Calculated properties

Calculations on L12 Au3Cu (-1% (110) biaxial strain) with EAM (force field) yield a minimum optical phonon frequency ω_min at the Γ point (imaginary modes negative) of 80.94 cm^-1.

Calculations on SrCa3TeS3 in Amm2 with DFT (r2SCAN) yield a density of 3.369 g/cc, a ⟨dNN⟩ of 2.910 Å, a unit-cell parameter a of 4.226 Å, a length of lattice vector b of 11.88 Å, a unit cell dimension c of 8.479 Å and a mean interatomic distance between sulfur and its 6 nearest neighbouring atoms of 2.955 Å.

Calculations on BeCd4SSe4 in Imm2 with WC (remark: doubtful: it includes the strain energy of another functional's geometry) yield a ΔEf of -0.57 eV per atom.

Calculations on TaRh in P4/mmm with rMS-RPBEl yield a ΔEf of -0.51 eV per atom.

Calculations on Pt5PdGe2Si in Amm2 with DFT (r2SCAN) yield a ΔEf of -0.52 eV per atom.

With hybrid DFT (HSE06), we obtain for YNi3Mn2 in P6/mmm a calculated bandgap of 0.00 eV.

Calculations on MgAgSe2O6 in C2/m with DFT (PBEsol) yield a volume per atom of 14.6 Å³/atom.

Calculations on TiPtAl in P63/mmc with DFT (r2SCAN) yield a minimum optical phonon frequency ω_min at the Γ point (imaginary modes negative) of 87.88 cm^-1.

Calculations on Mg3Zn4S7 in R3m with hybrid DFT (HSE06) yield an electron band mass of 0.23 mₑ.

Calculations on Ti3FeAl4 in P4/mmm with DFT (r2SCAN) yield a DOS near EF (about ±0.2 eV) of 0.793 states/eV per atom, a Voigt–Reuss–Hill shear modulus of 83.12 GPa, a Hill Young's modulus EH of 206.1 GPa, an elastic stiffness c11 of 230.2 GPa, an elastic stiffness c12 of 71.89 GPa and an elastic stiffness c13 of 104.5 GPa.

With DFT (PBEsol), we obtain for ordered Ga0.8Al0.2P in I-4m2 an elastic stiffness c13 of 61.49 GPa, an elastic stiffness c33 of 132.7 GPa, an elastic stiffness c44 of 65.19 GPa, a ν_VRH of 0.249, a calculated Vickers hardness (empirical relation) of 7.763 GPa and an isotropic aggregate VP of 6.373 km s⁻¹.

Calculations on zirconium monogermanide in Fm-3m with RPA@r2SCAN yield a ΔEf of -0.76 eV per atom.

Calculations on RbKBaSrI6 in R3 with r2SCAN+D4 (remark: doubtful: it includes the strain energy of another functional's geometry) yield a ΔH_mix relative to K2BaSrI6 (R3) and Rb2BaSrI6 (R3) of 1.709 meV/atom.

Calculations on Ca2VO3 in C2/m with MACE-MPA-0 (machine-learned potential) yield a K0 of 124 GPa.

With hybrid DFT (HSE06), we obtain for Ga4BP5 in I-4 a calculated bandgap of 2.13 eV.

Calculations on KPS in P21/m with DFT (PBEsol) (remark: doubtful: the gap is so narrow that the bands may be inverted) yield an electron band mass of 0.35 mₑ.